crystal	case	method	remark	arsenic-75 hyperfine tensor eigenvalue with the smallest absolute value [MHz]	arsenic-75 hyperfine tensor eigenvalue with the middle absolute value [MHz]	largest-magnitude principal value of the ⁷⁵As hyperfine tensor [MHz]
zinc-blende GaAs	B-Ga pair (B_Ga–Ga_As), charge -1, spin 1/2, about Cs symmetry, nucleus: As with 4 Ga at 2.45 to 2.46 Å, 4.1 Å from the atom with the most spin, mean of 2 alike	HSE	the isotropic part lacks core polarization; in a test radical the isotropic part was over 25% off the all-electron value	5.36	7.09	27.0